Hg4As2S [P4/mmm] by optB88-vdW → theoretical band gap 0.00 eV
BAlSb2 [P-4m2], +2.4% uniaxial strain along [110] by r2SCAN+D3(BJ) → theoretical band gap 0.00 eV
ordered Ge0.8Sn0.2S0.6Te0.4 [I4mm] by LDA (remark: doubtful: the gap is so narrow that the bands may be crossed or inverted) → theoretical band gap 0.04 eV
As2 Ga2 Sr1 [P21/c] by GLLB-SC → theoretical band gap 1.85 eV
Ga5 In1 N6 [P31m], +2% (10-10) biaxial strain, out-of-plane dimension fixed by PBEsol → theoretical band gap 1.06 eV
ordered In0.25Ga0.5Al0.25Sb [P1], P1 ordering, 67% unlike pairs by rSCAN → theoretical band gap 0.19 eV
O6 Pb2 Ru1 Zr1 [C2/m] by LDA (VWN) → theoretical band gap 0.00 eV
ordered W0.5Mo0.5Se1.5Te0.5 [P3m1], uniaxial strain ε = -4.5% along [1-100] by GW (G0W0@LDA) (remark: doubtful) → theoretical band gap 0.73 eV